Computed values

At the LAK on r²SCAN geometries level, an O atom (bonded to 1 In and 2 Ga; 2.92 Å from the defect) at an O vacancy holding one H (charge +1; as H on metal; the missing O was bonded to 2 Ga; nearest metals Ga at 1.8 Å, Ga at 2.0 Å, Ga at 2.7 Å, In at 3.3 Å and In at 3.6 Å) in amorphous In-Ga oxide (In:Ga = 1:2) (remark: such values missed their lab check; a learned potential made the glass) shows an electric quadrupole coupling constant C_Q of the O-17 nucleus of 4.47 MHz. At the r²SCAN level, an O atom (bonded to 2 In and 2 Zn; 3.66 Å from the defect) at an O vacancy with one H 2.3 Å away (charge -1; as H on metal; the missing O was bonded to 1 In and 3 Zn; the metals nearest to the vacant site are In at 1.9 Å, Zn at 2.0 Å, Zn at 2.2 Å, Zn at 2.2 Å and In at 3.0 Å) in amorphous indium-zinc oxide (1:1 In:Zn) (remark: such values missed their lab check; a learned potential made the glass; it may ionize in a larger cell; metals trap two of the electrons, and in HSE06 such forms are almost never as stable as charge +1) shows an electric quadrupole coupling constant C_Q of the O-17 nucleus of 2.26 MHz and an electric field gradient asymmetry parameter of 0.64. According to HSE06 on r²SCAN geometries, an O atom (bonded to 1 In and 3 Zn; 2.78 Å from the defect) at an O vacancy (charge +2; the missing O was bonded to 1 In and 3 Zn; nearest metals Zn at 1.8 Å, Zn at 2.0 Å, Zn at 2.2 Å, In at 2.4 Å and Ga at 3.5 Å) in amorphous In-Ga-Zn-O (In:Ga:Zn = 1:1:4) (remark: such values missed their lab check; a learned potential made the glass) has an electric quadrupole coupling constant C_Q of the O-17 nucleus of 3.82 MHz. According to LAK on r²SCAN geometries, an O atom (neighbours Ga at 1.96 Å (which has 5 O), In at 2.22 Å (4 O), In at 2.25 Å (6 O), In at 2.27 Å (5 O); 2.55 Å from the defect) at an O vacancy holding one H (charge -1; as H on metal; the missing O was bonded to 3 In and 1 Ga; nearest metals In at 2.1 Å, In at 2.2 Å, Ga at 2.5 Å, In at 2.7 Å and In at 3.6 Å) in amorphous indium-gallium oxide (3:1 In:Ga) (remark: such values missed their lab check; a learned potential made the glass; it may ionize in a larger cell; metals trap two of the electrons, and in HSE06 such forms are almost never as stable as charge +1) has an electric quadrupole coupling constant C_Q of the O-17 nucleus of -1.59 MHz and an electric field gradient asymmetry parameter of 0.72. At the LAK on r²SCAN geometries level, an O atom (bonded to 4 In at 2.04 to 2.31 Å) in amorphous indium-zinc oxide (2:1 In:Zn) (sample 5, generated by quenching, no defect introduced) (remark: such values missed their lab check; a learned potential made the glass) shows an electric quadrupole coupling constant C_Q of the O-17 nucleus of -1.91 MHz. At the r²SCAN level, an O atom (bonded to 2 In and 1 Ga; 2.92 Å from the defect) at an O vacancy holding one H (charge -1; as H on metal; the missing O was bonded to 3 Ga; nearest metals Ga at 1.5 Å, Ga at 2.1 Å, Ga at 2.4 Å, Ga at 3.7 Å and Ga at 3.8 Å) in amorphous In-Ga-Zn-O (In:Ga:Zn = 1:4:1) (remark: such values missed their lab check; a learned potential made the glass; metals trap two of the electrons, and in HSE06 such forms are almost never as stable as charge +1) shows an electric quadrupole coupling constant C_Q of the O-17 nucleus of 5.38 MHz and an electric field gradient asymmetry parameter of 0.45. At the LAK on r²SCAN geometries level, an O atom (bonded to 2 Ga and 2 Zn at 1.90 to 2.03 Å) in amorphous In-Ga-Zn oxide (In:Ga:Zn = 2:1:3) (defect-free, quenched sample 7) (remark: such values missed their lab check; a learned potential made the glass) shows an electric quadrupole coupling constant C_Q of the O-17 nucleus of -1.08 MHz. At the HSE06 on r²SCAN geometries level, an O atom (bonded to 1 In and 2 Ga; 3.05 Å from the defect) at interstitial H (charge -1; as a hydroxyl; nearest metals Zn at 2.4 Å, Ga at 2.4 Å, In at 2.7 Å, Zn at 2.8 Å and Zn at 2.8 Å) in amorphous In-Ga-Zn-O (In:Ga:Zn = 1:3:2) (remark: such values missed their lab check; a learned potential made the glass; metals trap two of the electrons, and in HSE06 such forms are almost never as stable as charge +1) shows an electric quadrupole coupling constant C_Q of the O-17 nucleus of 4.79 MHz. According to LAK on r²SCAN geometries, an O atom (bonded to 4 In; 3.57 Å from the defect) at an O vacancy (charge 0; the missing O was bonded to 3 In and 1 Zn; nearest metals In at 2.1 Å, Zn at 2.1 Å, In at 2.1 Å, In at 2.4 Å and In at 3.8 Å) in amorphous In-Zn oxide (In:Zn = 5:1) (remark: such values missed their lab check; a learned potential made the glass; it may ionize in a larger cell; the sign means little, as η is near 1) has an electric quadrupole coupling constant C_Q of the O-17 nucleus of -1.03 MHz. According to LAK on r²SCAN geometries, an O atom (bonded to 2 In and 1 Zn; to 2 In, 1 Ga and 1 Zn without the defect; 2.67 Å from the defect) at an O vacancy holding two H (charge +2; as one H on metal and a hydroxyl; the missing O was bonded to 2 In and 1 Ga; nearest metals Ga at 1.7 Å, In at 2.3 Å, In at 2.9 Å, In at 3.3 Å and Zn at 3.4 Å) in amorphous In-Ga-Zn-O (In:Ga:Zn = 3:1:1) (remark: such values missed their lab check; a learned potential made the glass; includes a lasting rearrangement of the glass) has an electric quadrupole coupling constant C_Q of the O-17 nucleus of 3.65 MHz. According to LAK on r²SCAN geometries, an O atom (bonded to 3 Ga; 2.61 Å from the defect) at an O vacancy holding one H (charge -1; as H on metal; the missing O was bonded to 3 Ga; nearest metals Ga at 1.9 Å, Ga at 2.0 Å, Ga at 2.2 Å, Ga at 3.0 Å and Ga at 3.2 Å) in Ga₂O₃ with an amorphous structure (remark: such values missed their lab check; a learned potential made the glass; metals trap two of the electrons) has an electric quadrupole coupling constant C_Q of the O-17 nucleus of 5.19 MHz. At the HSE06 on r²SCAN geometries level, an O atom (bonded to 1 In and 2 Ga; 2.96 Å from the defect) at interstitial H (charge -1; as a hydroxyl; nearest metals Ga at 2.4 Å, In at 2.7 Å, In at 2.8 Å, Ga at 3.0 Å and Ga at 3.1 Å) in amorphous indium-gallium oxide (1:1 In:Ga) (remark: such values missed their lab check; a learned potential made the glass; it may ionize in a larger cell; metals trap two of the electrons, and in HSE06 such forms are almost never as stable as charge +1) shows an electric quadrupole coupling constant C_Q of the O-17 nucleus of 4.50 MHz. According to r²SCAN, an O atom (bonded to 1 In, 1 Ga and 1 Zn; 3.80 Å from the defect) at an O vacancy (charge +2; the missing O was bonded to 1 In and 2 Ga; nearest metals Ga at 2.0 Å, In at 2.4 Å, Ga at 3.0 Å, Ga at 3.1 Å and Ga at 3.2 Å) in amorphous In-Ga-Zn oxide (In:Ga:Zn = 1:2:1) (remark: such values missed their lab check; a learned potential made the glass) has an electric quadrupole coupling constant C_Q of the O-17 nucleus of -4.66 MHz and an electric field gradient asymmetry parameter of 0.77. At the r²SCAN level, an O atom (bonded to 2 Ga and 1 Zn; 2.86 Å from the defect) at an O vacancy with one H 2.4 Å away (charge -1; as H on metal; the missing O was bonded to 1 Ga and 2 Zn; the metals nearest to the vacant site are Zn at 1.5 Å, Ga at 1.6 Å, Zn at 1.6 Å, Zn at 3.5 Å and Ga at 3.6 Å) in InGaZnO₄ (amorphous, low density, 5.24 g/cm³) (remark: such values missed their lab check; a learned potential made the glass; metals trap two of the electrons, and in HSE06 such forms are almost never as stable as charge +1) shows an electric quadrupole coupling constant C_Q of the O-17 nucleus of 4.97 MHz and an electric field gradient asymmetry parameter of 0.51. According to r²SCAN, an O atom (bonded to 3 In; 3.39 Å from the defect) at interstitial H (charge -1; as a hydroxyl; nearest metals In at 2.6 Å, In at 2.6 Å, In at 2.7 Å, Ga at 3.1 Å and In at 3.1 Å) in amorphous In-Ga-Zn-O (In:Ga:Zn = 4:1:1) (remark: such values missed their lab check; a learned potential made the glass; metals trap two of the electrons, and in HSE06 such forms are almost never as stable as charge +1; includes a lasting rearrangement of the glass) has an electric quadrupole coupling constant C_Q of the O-17 nucleus of 4.94 MHz and an electric field gradient asymmetry parameter of 0.76. According to HSE06 on r²SCAN geometries, an O atom (bonded to 1 In and 3 Zn; to 1 In and 2 Zn without the defect; 3.98 Å from the defect) at interstitial H (charge -1; as a hydroxyl; nearest metals Zn at 2.3 Å, Zn at 2.4 Å, Zn at 2.5 Å, Zn at 2.5 Å and Zn at 2.5 Å) in amorphous indium-zinc oxide (1:3 In:Zn) (remark: such values missed their lab check; a learned potential made the glass; it may ionize in a larger cell; metals trap two of the electrons, and in HSE06 such forms are almost never as stable as charge +1; the sign means little, as η is near 1) has an electric quadrupole coupling constant C_Q of the O-17 nucleus of 2.21 MHz. According to LAK on r²SCAN geometries, an O atom (bonded to 3 Ga; 2.68 Å from the defect) at interstitial H (charge -1; as H on metal; nearest metals Zn at 1.6 Å, Ga at 1.8 Å, Ga at 2.7 Å, Ga at 2.8 Å and Ga at 2.8 Å) in amorphous gallium-zinc oxide (5:1 Ga:Zn) (remark: such values missed their lab check; a learned potential made the glass; usually not the lowest form at this charge) has an electric quadrupole coupling constant C_Q of the O-17 nucleus of 5.46 MHz. At the LAK on r²SCAN geometries level, an O atom (of a hydroxyl; neighbours In at 2.17 Å (which has 6 O), Ga at 2.28 Å (6 O), In at 2.35 Å (5 O); H at 0.979 Å; 0.98 Å from the defect) at interstitial H (charge -1; as a hydroxyl; nearest metals In at 2.5 Å, In at 2.7 Å, In at 2.8 Å, Ga at 2.8 Å and Ga at 2.9 Å) in amorphous In-Ga-Zn-O (In:Ga:Zn = 10:1:1) (remark: such values missed their lab check; a learned potential made the glass; it may ionize in a larger cell; metals trap two of the electrons, and in HSE06 such forms are almost never as stable as charge +1) shows an electric quadrupole coupling constant C_Q of the O-17 nucleus of -5.77 MHz and an electric field gradient asymmetry parameter of 0.68. According to HSE06 on r²SCAN geometries, an O atom (bonded to 2 Ga and 1 Zn; 2.71 Å from the defect) at interstitial H (charge -1; as H on metal; nearest metals Zn at 1.6 Å, Ga at 1.8 Å, Zn at 2.4 Å, Ga at 3.0 Å and Zn at 3.1 Å) in amorphous gallium-zinc oxide (1:1 Ga:Zn) (remark: such values missed their lab check; a learned potential made the glass; usually not the lowest form at this charge) has an electric quadrupole coupling constant C_Q of the O-17 nucleus of 5.47 MHz. According to HSE06 on r²SCAN geometries, an O atom (bonded to 1 Ga and 3 Zn; 3.02 Å from the defect) at an O vacancy holding one H (charge +1; as H on metal; the missing O was bonded to 1 Ga and 2 Zn; nearest metals Ga at 1.8 Å, Zn at 1.9 Å, Zn at 2.6 Å, Zn at 3.4 Å and Ga at 3.4 Å) in amorphous gallium-zinc oxide (1:2 Ga:Zn) (remark: such values missed their lab check; a learned potential made the glass; the sign means little, as η is near 1) has an electric quadrupole coupling constant C_Q of the O-17 nucleus of 2.40 MHz. At the HSE06 on r²SCAN geometries level, an O atom (bonded to 1 In, 1 Ga and 1 Zn; to 2 In, 1 Ga and 1 Zn without the defect; 3.75 Å from the defect) at an O vacancy holding one H (charge +1; as H on metal; the missing O was bonded to 2 Ga and 1 Zn; nearest metals Ga at 1.7 Å, Ga at 1.7 Å, Zn at 2.6 Å, Ga at 3.5 Å and Zn at 3.5 Å) in amorphous In-Ga-Zn-O (In:Ga:Zn = 2:3:1) (remark: such values missed their lab check; a learned potential made the glass; includes a lasting rearrangement of the glass) shows an electric quadrupole coupling constant C_Q of the O-17 nucleus of 4.54 MHz. At the HSE06 on r²SCAN geometries level, an O atom (bonded to 1 In and 3 Zn; 2.56 Å from the defect) at interstitial H (charge -1; as H on metal; nearest metals Zn at 1.6 Å, In at 1.9 Å, Zn at 2.2 Å, Zn at 3.1 Å and In at 3.2 Å) in amorphous indium-zinc oxide (1:5 In:Zn) (remark: such values missed their lab check; a learned potential made the glass; usually not the lowest form at this charge; includes a lasting rearrangement of the glass) shows an electric quadrupole coupling constant C_Q of the O-17 nucleus of 1.87 MHz. At the HSE06 on r²SCAN geometries level, an O atom (bonded to 1 In and 3 Zn; 2.77 Å from the defect) at interstitial H (charge -1; as H on metal; nearest metals In at 1.9 Å, In at 2.0 Å, Zn at 2.8 Å, In at 2.9 Å and Zn at 3.1 Å) in amorphous indium-zinc oxide (1:2 In:Zn) (remark: such values missed their lab check; a learned potential made the glass; usually not the lowest form at this charge) shows an electric quadrupole coupling constant C_Q of the O-17 nucleus of -2.09 MHz. According to r²SCAN, an O atom (bonded to 1 In, 1 Ga and 2 Zn; 3.27 Å from the defect) at interstitial H (charge -1; as a hydroxyl; nearest metals Zn at 2.3 Å, In at 2.6 Å, Ga at 2.8 Å, In at 2.9 Å and Zn at 3.0 Å) in amorphous In-Ga-Zn-O (In:Ga:Zn = 5:1:3) (remark: such values missed their lab check; a learned potential made the glass; it may ionize in a larger cell; metals trap two of the electrons, and in HSE06 such forms are almost never as stable as charge +1) has an electric quadrupole coupling constant C_Q of the O-17 nucleus of 3.49 MHz and an electric field gradient asymmetry parameter of 0.39. According to LAK on r²SCAN geometries, an O atom (bonded to 1 In and 2 Zn; 2.81 Å from the defect) at interstitial H (charge -1; as H on metal; nearest metals Zn at 1.7 Å, Ga at 1.7 Å, Zn at 2.6 Å, Ga at 3.2 Å and In at 3.3 Å) in amorphous In-Ga-Zn oxide (In:Ga:Zn = 1:1:2) (remark: such values missed their lab check; a learned potential made the glass; usually not the lowest form at this charge; includes a lasting rearrangement of the glass) has an electric quadrupole coupling constant C_Q of the O-17 nucleus of -2.06 MHz. According to HSE06 on r²SCAN geometries, an O atom (bonded to 2 In and 2 Zn; 2.57 Å from the defect) at interstitial H (charge +1; as a hydroxyl; nearest metals Zn at 2.4 Å, In at 2.7 Å, In at 2.7 Å, In at 2.8 Å and Zn at 2.9 Å) in amorphous In-Ga-Zn-O (In:Ga:Zn = 2:1:2) (remark: such values missed their lab check; a learned potential made the glass) has an electric quadrupole coupling constant C_Q of the O-17 nucleus of -2.70 MHz. According to LAK on r²SCAN geometries, an O atom (bonded to 4 In; 2.68 Å from the defect) at an O vacancy (charge +2; the missing O was bonded to 4 In; nearest metals In at 2.3 Å, In at 2.5 Å, In at 2.5 Å, In at 2.7 Å and In at 3.7 Å) in In₂O₃ with an amorphous structure (remark: such values missed their lab check; a learned potential made the glass) has an electric quadrupole coupling constant C_Q of the O-17 nucleus of 2.81 MHz. According to r²SCAN with semicore states, an O atom (bonded to 1 Ga and 3 Zn at 1.87 to 2.05 Å) in amorphous In-Ga-Zn-O (In:Ga:Zn = 1:3:6) (sample 8, generated by quenching, no defect introduced) (remark: such values missed their lab check; a learned potential made the glass) has an electric quadrupole coupling constant C_Q of the O-17 nucleus of 2.41 MHz. According to r²SCAN with semicore states, an O atom (bonded to 4 Zn at 1.92 to 2.03 Å) in amorphous gallium-zinc oxide (1:5 Ga:Zn) (sample 6, generated by quenching, no defect introduced) (remark: such values missed their lab check; a learned potential made the glass) has an electric quadrupole coupling constant C_Q of the O-17 nucleus of -0.96 MHz. At the r²SCAN level, an O atom (bonded to 2 In and 1 Ga; 3.34 Å from the defect) at an O vacancy (charge +2; the missing O was bonded to 1 In and 2 Ga; nearest metals Ga at 1.7 Å, Ga at 2.2 Å, In at 2.3 Å, Zn at 3.1 Å and In at 3.3 Å) in amorphous In-Ga-Zn-O (In:Ga:Zn = 2:1:1) (remark: such values missed their lab check; a learned potential made the glass; includes a lasting rearrangement of the glass) shows an electric quadrupole coupling constant C_Q of the O-17 nucleus of 5.35 MHz and an electric field gradient asymmetry parameter of 0.32. At the HSE06 on r²SCAN geometries level, an O atom (bonded to 2 In and 1 Ga; 3.34 Å from the defect) at an O vacancy with one H 4.0 Å away (charge -1; as H on metal; the missing O was bonded to 2 In and 2 Zn; the metals nearest to the vacant site are In at 1.3 Å, In at 1.7 Å, In at 2.8 Å, Zn at 3.8 Å and Ga at 3.8 Å) in amorphous In-Ga-Zn-O (In:Ga:Zn = 3:1:2) (remark: such values missed their lab check; a learned potential made the glass; metals trap two of the electrons, and in HSE06 such forms are almost never as stable as charge +1) shows an electric quadrupole coupling constant C_Q of the O-17 nucleus of 5.19 MHz. At the r²SCAN level, an O atom (bonded to 3 In and 1 Ga; to 2 In and 1 Ga without the defect; 2.82 Å from the defect) at interstitial H (charge -1; as a hydroxyl; nearest metals Ga at 2.2 Å, In at 2.6 Å, Ga at 2.8 Å, Ga at 2.8 Å and Ga at 3.1 Å) in amorphous In-Ga oxide (In:Ga = 1:5) (remark: such values missed their lab check; a learned potential made the glass; metals trap two of the electrons, and in HSE06 such forms are almost never as stable as charge +1; includes a lasting rearrangement of the glass; the sign means little, as η is near 1) shows an electric quadrupole coupling constant C_Q of the O-17 nucleus of -2.64 MHz and an electric field gradient asymmetry parameter of 0.95.